We ran r²SCAN+rVV10 on a neutral O interstitial in In3Ga2AlAs6 [Cm] (36-atom cell, from the pure elements) (remark: doubtful: it includes the strain energy of another functional's geometry) and found that its E_form is -2.0 eV.
We ran MACE-MPA-0 (machine-learned potential) on a neutral Si-on-V antisite in A15 V3Si [Pm-3n] (32-atom cell, Si-rich) and found that its E_form is -0.3 eV.
We ran LDA on a neutral Se vacancy (V_Se) in Tl2Ga2SeTe3 [Fmm2, #42] (pure-element reservoirs, 32-atom supercell) and found that its E_form is 2.2 eV.
When a neutral Mg vacancy (V_Mg) (site 2 of 3) in Mg3Al2O6 (magnesium aluminum oxide) [R3m, #160] (pure-element reservoirs, 44-atom supercell) is calculated with revPBE+D3(BJ) (remark: doubtful: it includes the strain energy of another functional's geometry), the E_form is 8.8 eV.
When a neutral native C interstitial (C_i) in Zr3CN [R-3, #148] (pure-element reservoirs, 30-atom supercell) is calculated with r²SCAN+D3(BJ)-ATM, the E_form is -1.7 eV.
When neutral antisite As on the Ru sublattice (As_Ru) in löllingite-type RuAs2 (in the ruthenium-rich limit, using a cell of 24 atoms) is calculated with SevenNet-0 (machine-learned potential), the E_form is 2.0 eV.
We ran PBE on neutral Cu in an interstitial position (Cu_i) in hexagonal GeSb4Te7 (pure-element reservoirs, 36-atom supercell) (remark: doubtful: it includes the strain energy of another functional's geometry) and found that its E_form is 1.0 eV.
When a neutral O interstitial in MgCdZn4O6 [Cm] (24-atom cell, from the pure elements) is calculated with SevenNet-l3i5 (machine-learned potential), the E_form is 1.8 eV.
We ran r²SCAN+rVV10 on a neutral Si vacancy (V_Si) in ordered Si0.25Ge0.75 [P-4m2, #115] (in the silicon-rich limit, using a cell of 32 atoms) (remark: doubtful: it includes the strain energy of another functional's geometry) and found that its E_form is 3.2 eV.
Measurements on Te (P3121) find a vacancy formation energy of 0.8 eV (single crystal, approximate, from quenched-in acceptor concentration attributed to vacancies, quenching). We ran PBE on a neutral monovacancy (V_Te) in trigonal Te [P3_121, #152] (pure-element reservoirs, 27-atom supercell) (remark: doubtful) and found that its E_form is 0.7 eV.
We ran PBEsol on a neutral N vacancy (V_N) in θ-TaN (in the nitrogen-rich limit, using a cell of 36 atoms) and found that its E_form is 5.2 eV.
When a neutral O vacancy (V_O) (4-fold site) in ordered Zr0.75Ti0.25O2 [I-42m, #121] (pure-element reservoirs, 24-atom supercell) is calculated with SevenNet-l3i5 (machine-learned potential), the E_form is 5.5 eV.